First-principles data

[PBEsol] Mg2TiIn4 intermetallic (space group Cmmm): electron-phonon-coupling-weighted log-average phonon energy = 10.9 meV, London penetration depth λL in the clean limit = 48 nm, clean-limit coherence length = 357 nm, relative spread of the superconducting gap Δk across the Fermi surface = 55 %, λep⟨(ħω)²⟩ = 123 meV²
[PBEsol] Zr3Co3In intermetallic (space group Cmcm): electron-phonon-coupling-weighted log-average phonon energy = 15.0 meV, London penetration depth λL in the clean limit = 77 nm, clean-limit coherence length = 293 nm, relative spread of the superconducting gap Δk across the Fermi surface = 47 %, λep⟨(ħω)²⟩ = 154 meV²
[PBEsol] In3SiO6 (space group R-3): electron-phonon-coupling-weighted log-average phonon energy = 24.4 meV, London penetration depth λL in the clean limit = 83 nm, clean-limit coherence length = 185 nm, relative spread of the superconducting gap Δk across the Fermi surface = 12 %, λep⟨(ħω)²⟩ = 671 meV²
[PBEsol] YZr4N4 (yttrium zirconium nitride) (space group C2/m): electron-phonon-coupling-weighted log-average phonon energy = 30.9 meV, London penetration depth λL in the clean limit = 63 nm, clean-limit coherence length = 134 nm, relative spread of the superconducting gap Δk across the Fermi surface = 56 %, λep⟨(ħω)²⟩ = 837 meV²